Calculated properties

## trigonal ordered In0.5Ga0.5S0.25Se0.75 (P3m1)
PBE+D3(BJ) results
E_f: -0.5 eV atom⁻¹